DFT results

When Li(Sr) in ordered Sr₂.₅Ca₀.₅AlO₄F (Fmm2) (on the 8d position, fractional coordinates 0.17, 0, 0.34) is calculated with r2SCAN with HSE06 band edges (remark: further charges may be stable), the acceptor ionization energy (0/-) is 1.16 eV and the (0/-) CTL below the CBM is 4.84 eV.
We ran r²SCAN on neutral V(Sn) in La₃Mn₄Sn₄ (Immm) (Wyck. 4h, x/a = 0, y/b = 0.2, z/c = 0.5, Sn-rich chemical potentials) and found that its formation energy without structural relaxation is 2.97 eV and its change in total magnetic moment is 0.0 μB.
We ran r2SCAN with HSE06 band edges on S(In) in CaIn₂S₄ (Cccm) (remark: further charges may be stable) and found that its number of unpaired electrons (q = +1) is 0.00, its number of unpaired electrons (q = 0) is 1 and its number of unpaired electrons (q = -1) is 0.00.
We ran PBE0 on La(Zr)-Y(Zr) in monoclinic ZrO₂ (P2₁/c) (remark: the host may rearrange around La_Zr–Y_Zr(+2); the host may rearrange around La_Zr(+1); the host may rearrange around Y_Zr(+1)) and found that its binding energy E_b ((La(Zr)–Y(Zr))²⁺ formed from La(Zr)⁺ + Y(Zr)⁺, positive means attraction) is 1.00 eV.
We ran HSE on Nb(Mo)-V(Mo) in 2H-MoS₂ (remark: Nb_Mo–v_Mo(-3) may not be converged) and found that its net spin magnetic moment m_s at defect charge -3 is 0 μB.
We ran HSE on the (001) surface of scheelite-type SrMoO₄ (top layer 2 O, then SrMo, from the bulk band edges) and found that its E_vac − E_CBM is 3.02 eV.
We ran r²SCAN on the (112̄4) surface of BiScMoO₆ (P3̄1c) (top layer O, then O and BiScMoO₂, from the bulk band edges) and found that its VBM depth below vacuum is 6.18 eV.
We ran r2SCAN+rVV10 on a self-trapped electron in Rb2CuTaSe4 (Fddd) (remark: no self-trapped carrier was found) and found that its self-trapping energy E_ST is 0.00 eV.